Computed values

| compound | system | functional | remark | result |
|---|---|---|---|---|
| gaseous AlMe2(OCH2CF3) | name: dimethyl(2,2,2-trifluoroethoxo)aluminium | G0W0@ωB97X-D3(BJ)//ωB97X-D3(BJ) | not checked against measurements | binding energy of occupied level 14 counted down from the HOMO, degenerate levels counted once 20.3 eV; binding energy of occupied level 15 counted down from the HOMO, degenerate levels counted once 22.1 eV; binding energy of occupied level 16 counted down from the HOMO, degenerate levels counted once 22.3 eV; binding energy of occupied level 17 counted down from the HOMO, degenerate levels counted once 24.8 eV; binding energy of occupied level 18 counted down from the HOMO, degenerate levels counted once 31.2 eV; binding energy of occupied level 19 counted down from the HOMO, degenerate levels counted once 38.3 eV |
| gaseous ZnCl(OCH2CF3) | name: chloro(2,2,2-trifluoroethoxo)zinc | G0W0@ωB97X-D3(BJ)//ωB97X-D3(BJ) | not checked against measurements | binding energy of occupied level 14 counted down from the HOMO, degenerate levels counted once 19.5 eV; binding energy of occupied level 15 counted down from the HOMO, degenerate levels counted once 20.7 eV; binding energy of occupied level 16 counted down from the HOMO, degenerate levels counted once 22.7 eV; binding energy of occupied level 17 counted down from the HOMO, degenerate levels counted once 24.8 eV; binding energy of occupied level 18 counted down from the HOMO, degenerate levels counted once 25.1 eV; binding energy of occupied level 19 counted down from the HOMO, degenerate levels counted once 31.2 eV |
| gaseous GaCl3(OMe2) | name: trichloro(dimethyl ether)gallium | G0W0@ωB97X-D3(BJ)//ωB97X-D3(BJ) | not checked against measurements | binding energy of occupied level 14 counted down from the HOMO, degenerate levels counted once 22.9 eV; binding energy of occupied level 15 counted down from the HOMO, degenerate levels counted once 24.2 eV; binding energy of occupied level 16 counted down from the HOMO, degenerate levels counted once 24.6 eV; binding energy of occupied level 17 counted down from the HOMO, degenerate levels counted once 24.7 eV; binding energy of occupied level 18 counted down from the HOMO, degenerate levels counted once 24.9 eV; binding energy of occupied level 19 counted down from the HOMO, degenerate levels counted once 27.4 eV |
| gaseous GeCl2(NHMe2) | name: dichloro(dimethylamine)germanium | G0W0@ωB97X-D3(BJ)//ωB97X-D3(BJ) | not checked against measurements | binding energy of occupied level 14 counted down from the HOMO, degenerate levels counted once 22.5 eV; binding energy of occupied level 15 counted down from the HOMO, degenerate levels counted once 23.7 eV; binding energy of occupied level 16 counted down from the HOMO, degenerate levels counted once 24.1 eV; binding energy of occupied level 17 counted down from the HOMO, degenerate levels counted once 24.2 eV; binding energy of occupied level 18 counted down from the HOMO, degenerate levels counted once 30.1 eV |
| gaseous GaCl2(NMe2) | name: dichloro(dimethylamido)gallium | G0W0@ωB97X-D3(BJ)//ωB97X-D3(BJ) | not checked against measurements | binding energy of occupied level 14 counted down from the HOMO, degenerate levels counted once 23.3 eV; binding energy of occupied level 15 counted down from the HOMO, degenerate levels counted once 24.6 eV; binding energy of occupied level 16 counted down from the HOMO, degenerate levels counted once 25.1 eV; binding energy of occupied level 17 counted down from the HOMO, degenerate levels counted once 27.0 eV; binding energy of occupied level 18 counted down from the HOMO, degenerate levels counted once 27.3 eV; binding energy of occupied level 19 counted down from the HOMO, degenerate levels counted once 27.4 eV |
| gaseous ZnMe(tBu) | name: (tert-butyl)(methyl)zinc | G0W0@ωB97X-D3(BJ)//ωB97X-D3(BJ) | not checked against measurements | binding energy of occupied level 14 counted down from the HOMO, degenerate levels counted once 24.8 eV |
| gaseous GaMe2(O2CH) | name: (formato)dimethylgallium | G0W0@ωB97X-D3(BJ)//ωB97X-D3(BJ) | not checked against measurements | binding energy of occupied level 14 counted down from the HOMO, degenerate levels counted once 33.9 eV |
| gaseous AlCl2(iPr-amd) | name: dichloro(N,N'-diisopropylacetamidinato)aluminium | G0W0@ωB97X-D3(BJ)//ωB97X-D3(BJ) | not checked against measurements | binding energy of occupied level 14 counted down from the HOMO, degenerate levels counted once 15.4 eV; binding energy of occupied level 15 counted down from the HOMO, degenerate levels counted once 15.9 eV; binding energy of occupied level 16 counted down from the HOMO, degenerate levels counted once 17.0 eV; binding energy of occupied level 17 counted down from the HOMO, degenerate levels counted once 17.4 eV; binding energy of occupied level 18 counted down from the HOMO, degenerate levels counted once 18.2 eV; binding energy of occupied level 19 counted down from the HOMO, degenerate levels counted once 19.3 eV |
| gaseous AlCl3(NMe3) | name: trichloro(trimethylamine)aluminium | G0W0@ωB97X-D3(BJ)//ωB97X-D3(BJ) | not checked against measurements | binding energy of occupied level 14 counted down from the HOMO, degenerate levels counted once 24.3 eV; binding energy of occupied level 15 counted down from the HOMO, degenerate levels counted once 24.3 eV; binding energy of occupied level 16 counted down from the HOMO, degenerate levels counted once 24.6 eV; binding energy of occupied level 17 counted down from the HOMO, degenerate levels counted once 30.4 eV |
| gaseous TeCl(NHtBu) | name: (tert-butylamido)chlorotellurium | G0W0@ωB97X-D3(BJ)//ωB97X-D3(BJ) | not checked against measurements | binding energy of occupied level 14 counted down from the HOMO, degenerate levels counted once 16.4 eV; binding energy of occupied level 15 counted down from the HOMO, degenerate levels counted once 18.5 eV; binding energy of occupied level 16 counted down from the HOMO, degenerate levels counted once 19.7 eV; binding energy of occupied level 17 counted down from the HOMO, degenerate levels counted once 22.6 eV; binding energy of occupied level 18 counted down from the HOMO, degenerate levels counted once 24.5 eV; binding energy of occupied level 19 counted down from the HOMO, degenerate levels counted once 24.7 eV |
| gaseous Te(NH2)(OtBu) | name: amido(tert-butoxo)tellurium | G0W0@ωB97X-D3(BJ)//ωB97X-D3(BJ) | not checked against measurements | binding energy of occupied level 14 counted down from the HOMO, degenerate levels counted once 17.8 eV; binding energy of occupied level 15 counted down from the HOMO, degenerate levels counted once 19.9 eV; binding energy of occupied level 16 counted down from the HOMO, degenerate levels counted once 22.5 eV; binding energy of occupied level 17 counted down from the HOMO, degenerate levels counted once 24.9 eV; binding energy of occupied level 18 counted down from the HOMO, degenerate levels counted once 26.8 eV; binding energy of occupied level 19 counted down from the HOMO, degenerate levels counted once 30.2 eV |
| gaseous PMe2(NHtBu) | name: (tert-butylamino)dimethylphosphine | G0W0@ωB97X-D3(BJ)//ωB97X-D3(BJ) | not checked against measurements | binding energy of occupied level 14 counted down from the HOMO, degenerate levels counted once 22.3 eV; binding energy of occupied level 15 counted down from the HOMO, degenerate levels counted once 23.1 eV; binding energy of occupied level 16 counted down from the HOMO, degenerate levels counted once 24.6 eV; binding energy of occupied level 17 counted down from the HOMO, degenerate levels counted once 27.7 eV |